Simulation summary

CSi5 (P-6m2), V_Si^{0} center (site 4 of 5), periodic cell with 36 atoms by GFN1-xTB (tight binding) → density of states within about 0.4 eV of the Fermi level 0.246 states/eV per atom
PtNiSi2 (Pmc2_1), Pt_Ni^{0} center, periodic cell with 32 atoms by PBEsol → density of states within about 0.4 eV of the Fermi level 0.264 states/eV per atom
Hf3NiSi4 (Pm) by PBEsol → density of states within about 0.4 eV of the Fermi level 0.473 states/eV per atom
CoNiAs2 (Pmma) by PBE → density of states within about 0.4 eV of the Fermi level 0.676 states/eV per atom
HfReSi (P-62m) by AM05 → density of states within about 0.4 eV of the Fermi level 0.292 states/eV per atom
SnGeSi5C5 (Cm) by optB88-vdW → density of states within about 0.4 eV of the Fermi level 0.150 states/eV per atom
Co3NiSi8 (I4/mmm) by PBEsol → density of states within about 0.4 eV of the Fermi level 0.259 states/eV per atom
4H hexagonal metallic silver, Pb_Ag center (site 2 of 2), 1-in-36 replacement by PBE+D3(BJ) → density of states within about 0.4 eV of the Fermi level 0.257 states/eV per atom
Mn2FeSi (Fm-3m), V_Si^{0} center, periodic cell with 32 atoms by PBEsol (remark: not the ground state) → density of states within about 0.4 eV of the Fermi level 1.042 states/eV per atom, spin polarisation near the Fermi level 8.30 %, net spin moment of the cell 21.79 μB, largest spin moment on one atom 1.942 μB
W2Mo2Ge3Si5 (Pm), Ge_Mo^{0} center (next to 3 Ge and 7 Si), periodic cell with 24 atoms by PBEsol → density of states within about 0.4 eV of the Fermi level 0.312 states/eV per atom
tungsten mononitride (P6_3mc), (10-10) face, 7.5 Å thick by r2SCAN → density of states within about 0.4 eV of the Fermi level 0.528 states/eV per atom
SiSn (P3m1), As substituting for Sn (site 4 of 6), 1 in 18 by revPBE (remark: doubtful) → density of states within about 0.4 eV of the Fermi level 0.183 states/eV per atom
Sr2TiMoO6 (I4/m), O_i^{0} center, periodic cell with 30 atoms by r2SCAN (remark: doubtful: the average over energy may be far from the value at the Fermi level itself, and can even change the other way) → density of states within about 0.4 eV of the Fermi level 0.281 states/eV per atom
ordered Hf0.5Ti0.5C (R-3m), O_C center, 1-in-14 replacement by PBE → density of states within about 0.4 eV of the Fermi level 0.172 states/eV per atom
molybdenum mononitride (P6_3/mmc), W_Mo center (site 1 of 2), 6.25% W-doped by PBEsol → density of states within about 0.4 eV of the Fermi level 0.401 states/eV per atom
PtPd2Ni3Si3 (Amm2), V_Ni^{0} center (site 1 of 2), periodic cell with 36 atoms by PBEsol → density of states within about 0.4 eV of the Fermi level 0.255 states/eV per atom
WAl5 (P6322), Ga substituting for Al (site 2 of 3), 1 in 30 by revTPSS → density of states within about 0.4 eV of the Fermi level 0.185 states/eV per atom
TaNb3AsP3 (Cm), V_P^{0} center (site 3 of 3), periodic cell with 24 atoms by r2SCAN → density of states within about 0.4 eV of the Fermi level 0.361 states/eV per atom
LiMg7 (P-6m2), Zr_Li center, 11.1% Zr-doped by r2SCAN → density of states within about 0.4 eV of the Fermi level 0.374 states/eV per atom
Ti2CS (P63/mmc), neutral C interstitial, 32-atom cell by PBEsol → density of states within about 0.4 eV of the Fermi level 0.325 states/eV per atom
Li3Mg3Ag2 (Amm2), Sn_Li center (site 1 of 2), 1-in-12 replacement by PBEsol → density of states within about 0.4 eV of the Fermi level 0.355 states/eV per atom
SnSi2Ge3 (P3m1), P substituting for Ge (next to 1 Ge and 3 Sn), 1 in 12 by PBE (remark: doubtful) → density of states within about 0.4 eV of the Fermi level 0.169 states/eV per atom
Pd5InAs (P4/mmm), Sb_As center, 1-in-4 replacement by PBE → density of states within about 0.4 eV of the Fermi level 0.239 states/eV per atom
TaW3Se8 (P-6m2) by SCAN (remark: doubtful) → density of states within about 0.4 eV of the Fermi level 0.194 states/eV per atom
Ag5CuSn2 (Pmm2) by PBE → density of states within about 0.4 eV of the Fermi level 0.277 states/eV per atom
InSb3Te6 (Cm) by PBE+D3 → density of states within about 0.4 eV of the Fermi level 0.221 states/eV per atom
ScNb3Re2 (Cm), Zr substituting for Sc, 1 in 6 by r2SCAN → density of states within about 0.4 eV of the Fermi level 0.513 states/eV per atom
WAl12 (Im-3) by AM05 → density of states within about 0.4 eV of the Fermi level 0.332 states/eV per atom
hexagonal copper(II) sulphide, Br_S center (4-fold site), 5.56% Br-doped by PBE+D3 → density of states within about 0.4 eV of the Fermi level 0.400 states/eV per atom
MgHgB4C4 (P2/m) by PBE → density of states within about 0.4 eV of the Fermi level 0.275 states/eV per atom
Ge2Si3C3Sn2 (P3m1), P_C center (site 1 of 3), 1-in-9 replacement by PBEsol → density of states within about 0.4 eV of the Fermi level 0.125 states/eV per atom
Ag3Au2InSn2 (Pm), Pd_Ag center (12-fold site), 16.7% Pd-doped by PBEsol (remark: doubtful) → density of states within about 0.4 eV of the Fermi level 0.310 states/eV per atom